Computed values

NaAgSr2Cl6 [R3] by r2SCAN+rVV10 shifted to the HSE06 gap -> ordinary refractive index at 589 nm 1.70, RI at 589 nm (along c) 1.69
Li3Mn3CrO8 [C2/m] by r2SCAN+U shifted to the HSE06 gap -> refractive index at 589 nm approximately along c* 2.13, n_b(589 nm) 2.48, refractive index at 589 nm in a direction 8° from the a axis 2.55
BaNb2Xe5F22 [Fmmm] by r2SCAN shifted to the HSE06 gap -> real part of the refractive index for E ∥ a at 589 nm 1.52, n_b(589 nm) 1.73, RI at 589 nm (along c) 1.61
Rb3Y2NpSe6 [C2/m] by r2SCAN+rVV10 shifted to the HSE06 gap -> refractive index at 589 nm approximately along c* 2.25, refractive index at 589 nm in a direction 3° from the a axis 2.44, n_b(589 nm) 2.58
AgBr2Cl6 [C2/c] by r2SCAN+rVV10 shifted to the HSE06 gap -> refractive index at 589 nm in a direction 11° from the a axis 2.08, n at 589 nm along the indicatrix axis 11° from the crystallographic c axis 2.19, n_b(589 nm) 2.47
BiCdO2At [P21/m] by r2SCAN shifted to the HSE06 gap + SOC -> n_b(589 nm) 2.73, refractive index at 589 nm in a direction 43° from the a axis 2.91, n at 589 nm along the indicatrix axis 35° from the crystallographic c axis 2.95
GaSnTaO6 [P-31c] by r2SCAN shifted to the HSE06 gap -> ordinary refractive index at 589 nm 2.14, RI at 589 nm (along c) 2.06
scandium oxyiodide [C2/m] by r2SCAN+rVV10 shifted to the HSE06 gap -> n(589 nm) for E ⊥ bc 2.21, n_b(589 nm) 2.21, RI at 589 nm (along c) 2.31
MgHgSn2P4 [I-4] by r2SCAN+rVV10 shifted to the HSE06 gap -> ordinary refractive index at 589 nm 3.75, RI at 589 nm (along c) 3.76
Na2Ga2O2SeS [Pm] by r2SCAN shifted to the HSE06 gap -> refractive index nearly perpendicular to (100) at a wavelength of 589 nm 1.89, n at 589 nm along the indicatrix axis 7° from the crystallographic c axis 1.97, n_b(589 nm) 2.16
Cs2RhCl4F2 [C2/m] by r2SCAN+rVV10 shifted to the HSE06 gap -> n(589 nm) for E ⊥ bc 1.53, RI at 589 nm (along c) 1.83, n_b(589 nm) 1.91
Cu2HfTe2S [C2/m] by r2SCAN shifted to the HSE06 gap -> n_b(589 nm) 2.89, refractive index at 589 nm in a direction 40° from the a axis 3.33, n at 589 nm along the indicatrix axis 26° from the crystallographic c axis 3.71